Relaxed structures from a DFT study of the Al vacancy at the Al core of the 30° Shockley partial in AlAs (F-43m)

They can include metastable forms and reference structures, such as a clean host or a free molecule. Learned potentials proposed many of the starting structures, and made any amorphous part.

The defect in the perfect supercell (Al287As288, net moment 1 μB), relaxed in r2SCAN:
575
Lattice="20.8685 -19.675 0 20.8685 19.675 0 0 0 16.0646" pbc="T T T"
As 20.867 -17.214 0.002
Al 23.186 -16.393 0.001
As 16.231 -13.937 0.001
As 23.191 -13.933 -0.001
Al 18.551 -13.115 0
As 11.592 -10.658 0.004
As 18.553 -10.655 -0.001
Al 13.912 -9.837 0.002
As 13.912 -7.377 0.001
Al 9.268 -6.559 0.004
Al 16.232 -6.556 -0.001
Al 30.226 -6.564 0.013
As 9.271 -4.1 0.003
As 16.231 -4.096 -0.001
As 37.085 -4.107 0.016
Al 4.629 -3.281 0.005
Al 11.59 -3.279 0.001
Al 32.492 -3.335 0.016
As 4.632 -0.821 0.003
As 11.591 -0.819 0.001
As 18.547 -0.814 0
As 39.411 -0.823 0.006
Al 6.951 0 0.001
Al 13.91 0.003 0
Al 34.783 -0.005 0.004
Al 41.73 0 0.004
As 6.953 2.46 0
As 13.909 2.463 0.002
As 20.865 2.464 0.006
As 34.78 2.455 -0.002
Al 9.271 3.281 0
Al 16.224 3.293 0.004
Al 23.184 3.282 0.003
Al 37.099 3.278 0.002
As 9.275 5.741 -0.001
As 23.182 5.741 0.012
As 30.144 5.732 0.002
As 16.221 5.755 0.011
Al 11.595 6.562 0
Al 18.54 6.574 0.018
Al 25.501 6.559 0.007
Al 32.461 6.557 0.002
As 11.598 9.019 -0.001
As 18.527 9.031 0.027
As 25.499 9.018 0.012
Al 20.847 9.839 0.022
Al 27.819 9.835 0.007
As 20.839 12.298 0.02
As 27.816 12.295 0.007
Al 23.162 13.116 0.01
As 23.177 15.575 0.009
Al 18.532 16.389 0.011
Al 13.832 10.074 0.177
Al 15.874 13.115 0.273
Al 34.172 -6.835 1.605
As 31.575 -7.371 1.893
As 33.694 -4.279 1.925
Al 19.71 -16.392 2.01
As 19.712 -13.932 2.008
As 26.671 -13.931 2.006
Al 15.071 -13.116 2.009
Al 22.032 -13.112 2.007
As 15.072 -10.656 2.01
As 22.036 -10.652 2.004
As 28.999 -10.65 2.003
Al 17.392 -9.835 2.007
Al 24.357 -9.833 2.001
Al 31.316 -9.811 1.985
As 10.43 -7.378 2.012
As 17.394 -7.375 2.006
As 24.377 -7.373 1.992
Al 12.75 -6.558 2.01
Al 19.715 -6.554 2.003
Al 26.706 -6.561 1.982
As 5.79 -4.1 2.013
As 12.751 -4.098 2.009
As 19.71 -4.094 2.004
As 26.679 -4.101 1.988
Al 8.11 -3.28 2.011
Al 15.07 -3.277 2.007
Al 22.03 -3.275 2
Al 29 -3.287 1.983
Al 35.924 -3.268 1.998
As 1.155 -0.818 2.012
As 8.112 -0.82 2.009
As 15.069 -0.817 2.008
As 22.027 -0.816 2.006
As 28.992 -0.827 1.991
As 35.942 -0.811 2.013
Al 3.474 0.001 2.011
Al 10.431 0 2.009
Al 17.387 0.008 2.008
Al 24.346 0.003 2.001
Al 31.319 -0.026 1.989
Al 38.259 0.003 2.014
As 31.309 2.439 1.999
As 3.478 2.462 2.009
As 10.431 2.46 2.008
As 17.384 2.468 2.012
As 24.344 2.462 2.01
As 38.26 2.463 2.01
Al 5.797 3.283 2.008
Al 12.75 3.283 2.01
Al 19.704 3.286 2.015
Al 26.664 3.279 2.006
Al 33.622 3.276 2.007
As 12.751 5.741 2.009
As 19.701 5.745 2.023
As 26.662 5.739 2.014
As 33.621 5.736 2.009
Al 8.122 6.565 2.007
Al 15.067 6.565 2.021
Al 22.02 6.563 2.021
Al 28.982 6.555 2.01
As 15.073 9.017 2.042
As 22.017 9.022 2.027
As 28.98 9.015 2.015
Al 24.336 9.839 2.02
Al 31.299 9.837 2.012
As 24.331 12.298 2.018
Al 19.693 13.118 2.03
Al 26.653 13.115 2.015
As 19.701 15.577 2.018
Al 22.018 16.396 2.016
Al 17.384 9.841 2.053
As 17.385 12.293 2.059
Al 30.279 -6.58 3.888
Al 32.519 -3.36 3.913
As 20.869 -17.212 4.018
Al 23.188 -16.392 4.017
As 16.232 -13.934 4.017
As 23.191 -13.932 4.014
Al 18.551 -13.113 4.016
Al 25.511 -13.111 4.013
As 11.591 -10.658 4.02
As 18.554 -10.653 4.015
As 25.517 -10.65 4.008
Al 13.911 -9.837 4.018
Al 20.874 -9.832 4.011
Al 27.839 -9.83 4.001
As 13.911 -7.377 4.018
As 20.881 -7.373 4.008
As 27.916 -7.373 3.962
Al 9.267 -6.56 4.021
Al 16.232 -6.556 4.015
Al 23.204 -6.556 3.998
As 9.27 -4.1 4.019
As 16.23 -4.096 4.015
As 23.193 -4.096 4.005
As 30.181 -4.121 3.967
As 37.1 -4.11 4.008
Al 4.632 -3.28 4.022
Al 11.59 -3.28 4.017
Al 18.549 -3.273 4.013
Al 25.514 -3.279 3.995
As 32.484 -0.877 3.977
As 4.634 -0.82 4.019
As 11.59 -0.82 4.017
As 18.546 -0.813 4.017
As 25.509 -0.819 4.005
As 39.419 -0.819 4.021
Al -0.001 0.002 4.02
Al 6.953 0 4.018
Al 13.909 0.002 4.017
Al 20.866 0.006 4.015
Al 27.829 -0.003 3.998
Al 34.781 0 4.013
As 6.955 2.46 4.016
As 13.909 2.461 4.018
As 20.863 2.465 4.023
As 27.825 2.457 4.011
As 34.781 2.459 4.016
Al 9.274 3.28 4.016
Al 16.227 3.283 4.026
Al 23.183 3.283 4.02
Al 30.147 3.269 4.006
Al 37.1 3.281 4.017
As 9.278 5.739 4.014
As 16.226 5.741 4.033
As 23.18 5.743 4.029
As 30.143 5.731 4.016
Al 11.595 6.567 4.016
Al 18.545 6.56 4.038
Al 25.5 6.56 4.023
Al 32.461 6.557 4.017
As 11.609 9.021 3.999
As 25.497 9.02 4.029
Al 20.863 9.841 4.041
Al 27.818 9.836 4.024
As 13.961 12.27 3.962
As 20.859 12.3 4.041
As 27.814 12.296 4.025
Al 23.177 13.117 4.033
As 23.181 15.577 4.024
Al 18.541 16.394 4.025
As 18.549 9.016 4.053
Al 13.942 9.828 4.055
Al 16.258 13.093 4.076
Al 33.645 -6.569 5.949
Al 19.71 -16.392 6.025
As 19.712 -13.932 6.024
As 26.667 -13.935 6.021
Al 15.072 -13.115 6.025
Al 22.031 -13.112 6.022
As 15.073 -10.655 6.025
As 22.034 -10.652 6.019
As 28.992 -10.657 6.011
Al 17.393 -9.834 6.023
Al 24.354 -9.833 6.013
As 10.427 -7.378 6.03
As 17.396 -7.374 6.022
As 24.379 -7.373 5.997
As 31.328 -7.385 5.966
Al 12.748 -6.558 6.027
Al 19.717 -6.553 6.017
Al 26.71 -6.561 5.968
As 5.791 -4.1 6.031
As 12.75 -4.099 6.026
As 19.71 -4.093 6.02
As 26.683 -4.102 5.994
As 33.637 -4.112 5.975
Al 8.11 -3.28 6.028
Al 15.069 -3.277 6.024
Al 22.03 -3.275 6.013
Al 29.006 -3.293 5.973
Al 35.951 -3.284 6.008
As 1.158 -0.818 6.029
As 8.112 -0.821 6.026
As 15.069 -0.818 6.026
As 22.027 -0.815 6.022
As 28.994 -0.831 5.998
As 35.943 -0.822 6.02
Al 3.476 0.001 6.027
Al 10.431 -0.001 6.025
Al 17.387 0.006 6.028
Al 24.347 0.003 6.015
Al 31.317 -0.026 5.981
Al 38.259 0.002 6.025
As 31.309 2.44 6.008
As 3.477 2.461 6.025
As 10.432 2.458 6.024
As 17.385 2.466 6.037
As 24.343 2.463 6.026
As 38.26 2.462 6.025
Al 5.796 3.28 6.024
Al 12.75 3.28 6.026
Al 19.705 3.284 6.035
Al 26.663 3.28 6.019
Al 33.621 3.279 6.021
As 12.752 5.738 6.025
As 19.702 5.742 6.048
As 26.66 5.74 6.03
As 33.621 5.739 6.025
Al 8.117 6.559 6.019
Al 15.072 6.553 6.047
Al 22.021 6.562 6.041
Al 28.982 6.554 6.026
As 28.978 9.015 6.032
Al 10.447 9.832 5.999
Al 24.339 9.839 6.041
Al 31.298 9.837 6.029
As 24.334 12.299 6.045
Al 26.655 13.115 6.036
As 19.707 15.578 6.034
Al 22.024 16.398 6.033
As 15.08 9.006 6.07
As 22.02 9.022 6.051
Al 17.393 9.836 6.064
As 17.407 12.294 6.09
Al 19.715 13.119 6.059
As 20.868 -17.213 8.034
Al 23.187 -16.394 8.033
As 16.233 -13.933 8.033
As 23.188 -13.934 8.031
Al 18.552 -13.113 8.032
Al 25.506 -13.116 8.028
As 11.592 -10.658 8.036
As 18.554 -10.653 8.031
As 25.509 -10.656 8.023
Al 13.912 -9.836 8.034
Al 20.874 -9.833 8.027
Al 27.829 -9.839 8.013
As 13.913 -7.376 8.034
As 20.884 -7.373 8.022
As 27.831 -7.379 7.997
Al 9.264 -6.56 8.04
Al 16.234 -6.556 8.031
Al 23.208 -6.556 8.009
Al 30.145 -6.557 7.957
As 9.269 -4.1 8.037
As 16.232 -4.096 8.032
As 23.194 -4.097 8.017
As 30.148 -4.1 7.993
As 37.1 -4.096 8.031
Al 4.631 -3.28 8.039
Al 11.589 -3.28 8.034
Al 18.55 -3.273 8.031
Al 25.514 -3.281 8.003
Al 32.464 -3.277 7.967
As 4.633 -0.82 8.036
As 11.59 -0.82 8.034
As 18.547 -0.811 8.038
As 25.511 -0.821 8.018
As 32.466 -0.821 8.005
As 39.417 -0.817 8.035
Al -0.001 0.002 8.036
Al 6.952 -0.001 8.034
Al 13.909 0.002 8.034
Al 20.867 0.006 8.033
Al 27.83 -0.003 8.006
Al 34.784 0.001 8.022
As 6.954 2.459 8.032
As 13.909 2.461 8.036
As 20.863 2.466 8.044
As 27.826 2.456 8.023
As 34.782 2.46 8.029
Al 9.272 3.278 8.032
Al 16.226 3.287 8.049
Al 23.183 3.284 8.038
Al 30.148 3.268 8.018
Al 37.1 3.282 8.032
As 9.273 5.738 8.029
As 30.144 5.73 8.031
Al 11.592 6.556 8.03
Al 25.5 6.56 8.042
Al 32.461 6.557 8.033
As 11.593 9.015 8.021
Al 27.817 9.835 8.043
As 13.912 12.298 8.001
As 27.81 12.295 8.048
As 23.18 15.576 8.043
Al 18.55 16.398 8.039
As 16.224 5.747 8.064
As 23.179 5.744 8.05
Al 18.544 6.563 8.06
As 18.542 9.022 8.077
As 25.495 9.02 8.051
Al 13.908 9.839 8.057
Al 20.86 9.841 8.063
As 20.855 12.3 8.078
Al 16.228 13.122 8.073
Al 23.175 13.117 8.059
Al 19.709 -16.393 10.042
As 19.71 -13.934 10.041
As 26.663 -13.937 10.037
Al 15.073 -13.115 10.041
Al 22.029 -13.114 10.039
As 15.074 -10.655 10.042
As 22.032 -10.654 10.036
As 28.981 -10.659 10.027
Al 10.431 -9.839 10.045
Al 17.393 -9.835 10.039
Al 24.352 -9.836 10.031
As 10.431 -7.379 10.045
As 17.398 -7.375 10.038
As 24.356 -7.377 10.026
As 31.286 -7.383 9.974
Al 12.751 -6.558 10.042
Al 19.72 -6.555 10.033
Al 26.674 -6.557 10.009
Al 33.575 -6.527 9.964
As 5.788 -4.101 10.049
As 12.752 -4.098 10.042
As 19.714 -4.095 10.036
As 26.664 -4.098 10.017
As 33.62 -4.082 9.984
Al 8.108 -3.281 10.045
Al 15.071 -3.276 10.04
Al 22.034 -3.278 10.03
Al 28.976 -3.271 9.993
Al 35.944 -3.272 10.03
As 1.154 -0.82 10.046
As 8.111 -0.821 10.043
As 15.07 -0.816 10.042
As 22.03 -0.818 10.037
As 28.984 -0.816 10.019
As 35.94 -0.815 10.035
Al 3.473 -0.001 10.044
Al 10.43 0 10.042
Al 17.386 0.013 10.048
Al 24.35 -0.001 10.03
Al 31.305 -0.004 10.016
Al 38.26 0.003 10.041
As 3.475 2.459 10.042
As 10.431 2.46 10.041
As 24.347 2.459 10.041
As 31.305 2.454 10.032
As 38.258 2.462 10.041
Al 5.794 3.278 10.04
Al 12.75 3.282 10.043
Al 26.667 3.276 10.036
Al 33.623 3.278 10.037
As 12.749 5.742 10.043
As 26.664 5.736 10.046
As 33.622 5.738 10.041
Al 8.113 6.555 10.035
Al 28.984 6.552 10.041
As 28.982 9.013 10.047
Al 10.428 9.83 10.019
As 17.381 2.476 10.062
Al 19.702 3.291 10.055
As 19.695 5.752 10.073
Al 15.061 6.578 10.07
Al 22.017 6.566 10.062
As 15.052 9.048 10.09
As 22.009 9.026 10.077
Al 17.378 9.845 10.085
Al 24.331 9.839 10.062
As 17.348 12.304 10.111
As 24.317 12.299 10.076
Al 19.679 13.118 10.085
Al 26.644 13.114 10.058
As 19.699 15.577 10.053
Al 22.019 16.395 10.05
Al 23.186 -16.395 12.05
As 23.188 -13.934 12.048
Al 18.551 -13.115 12.049
Al 25.507 -13.115 12.046
As 18.553 -10.655 12.048
As 25.51 -10.655 12.042
Al 13.912 -9.837 12.05
Al 20.873 -9.835 12.045
Al 27.83 -9.838 12.035
As 13.914 -7.377 12.049
As 20.879 -7.375 12.044
As 27.831 -7.378 12.026
Al 16.235 -6.556 12.046
Al 23.201 -6.557 12.039
Al 30.134 -6.529 11.955
As 16.233 -4.096 12.047
As 23.192 -4.097 12.039
As 30.124 -4.084 12.008
As 37.09 -4.092 12.047
Al 11.591 -3.278 12.05
Al 18.552 -3.275 12.045
Al 25.511 -3.279 12.032
Al 32.433 -3.278 11.966
As 11.592 -0.818 12.05
As 18.55 -0.815 12.05
As 25.508 -0.82 12.04
As 32.463 -0.824 12.033
Al 13.911 0.005 12.05
Al 20.869 0.004 12.047
Al 27.827 -0.002 12.035
Al 34.782 -0.002 12.043
As 6.952 2.459 12.049
As 27.826 2.457 12.045
As 34.78 2.457 12.048
Al 9.271 3.279 12.049
Al 30.146 3.272 12.045
As 9.27 5.739 12.046
Al 11.588 6.554 12.049
As 11.582 9.016 12.034
As 13.848 12.334 12.009
Al 20.864 -19.674 12.054
As 20.866 -17.215 12.051
As 16.232 -13.936 12.05
As 11.593 -10.658 12.052
Al 9.269 -6.559 12.054
As 9.271 -4.099 12.052
Al 4.626 -3.284 12.056
As 4.63 -0.823 12.053
As 39.412 -0.818 12.053
Al 6.95 -0.002 12.051
As 13.909 2.466 12.052
As 20.866 2.463 12.056
Al 16.219 3.312 12.069
Al 23.186 3.281 12.051
Al 37.099 3.279 12.05
As 23.183 5.74 12.062
As 30.144 5.732 12.05
As 16.204 5.784 12.096
Al 18.529 6.583 12.082
Al 25.503 6.557 12.056
Al 32.462 6.557 12.05
As 18.51 9.045 12.111
As 25.499 9.017 12.063
Al 13.889 9.84 12.115
Al 20.836 9.849 12.086
Al 27.82 9.834 12.056
As 20.791 12.308 12.122
As 27.817 12.294 12.059
Al 16.209 13.131 12.141
Al 23.134 13.114 12.084
As 23.172 15.573 12.06
Al 18.544 16.399 12.059
As 28.997 -10.637 14.047
As 24.367 -7.375 14.048
As 31.309 -7.348 13.97
Al 26.69 -6.555 14.046
As 26.672 -4.098 14.041
As 33.591 -4.12 13.98
Al 22.031 -3.277 14.049
Al 28.988 -3.28 14.042
As 28.986 -0.823 14.044
Al 31.307 -0.015 14.049
Al 19.705 -16.399 14.059
As 19.709 -13.937 14.057
As 26.671 -13.929 14.054
Al 15.072 -13.116 14.058
Al 22.029 -13.115 14.056
As 15.073 -10.656 14.058
As 22.033 -10.654 14.053
Al 10.432 -9.839 14.06
Al 17.392 -9.835 14.056
Al 24.354 -9.835 14.052
As 10.431 -7.379 14.061
As 17.395 -7.375 14.055
Al 12.752 -6.558 14.058
Al 19.716 -6.555 14.052
As 5.79 -4.101 14.063
As 12.752 -4.098 14.057
As 19.712 -4.095 14.053
Al 8.11 -3.28 14.06
Al 15.071 -3.276 14.055
Al 35.953 -3.304 14.068
As 1.151 -0.824 14.062
As 8.112 -0.82 14.059
As 15.07 -0.816 14.057
As 22.029 -0.817 14.054
As 35.922 -0.839 14.055
Al 3.471 -0.001 14.06
Al 10.431 0.002 14.058
Al 17.388 0.008 14.057
Al 24.348 0.001 14.05
Al 38.249 -0.011 14.062
As 31.306 2.447 14.053
As 3.477 2.46 14.058
As 10.433 2.463 14.057
As 17.386 2.469 14.063
As 24.346 2.46 14.058
As 38.253 2.451 14.059
Al 5.797 3.283 14.057
Al 12.752 3.285 14.059
Al 19.705 3.288 14.064
Al 26.665 3.278 14.055
Al 33.622 3.277 14.056
As 12.748 5.746 14.059
As 19.701 5.747 14.075
As 26.664 5.737 14.062
As 33.621 5.737 14.058
Al 8.123 6.568 14.056
Al 15.038 6.639 14.108
Al 22.02 6.563 14.07
Al 28.983 6.554 14.06
As 22.014 9.021 14.079
As 28.982 9.014 14.063
Al 10.462 9.827 14.054
Al 24.334 9.837 14.071
Al 17.324 9.885 14.116
As 24.329 12.296 14.072
Al 19.575 13.116 14.137
Al 26.652 13.114 14.064
As 19.686 15.573 14.071
Al 22.011 16.389 14.067
As 33.685 -6.617 14.156
As 14.988 9.128 14.189
As 17.19 12.339 14.249
As 27.887 -7.376 16.038
As 30.16 -4.108 16.039
As 32.479 -0.862 16.041
Al 25.511 -13.112 16.063
As 25.518 -10.652 16.058
Al 20.873 -9.834 16.062
Al 27.839 -9.834 16.063
As 20.879 -7.374 16.06
Al 23.201 -6.556 16.056
As 23.192 -4.096 16.056
Al 18.55 -3.274 16.061
Al 25.511 -3.278 16.053
As 25.508 -0.819 16.057
Al 20.867 0.005 16.063
Al 27.827 -0.002 16.055
As 27.825 2.457 16.062
Al 30.146 3.271 16.062
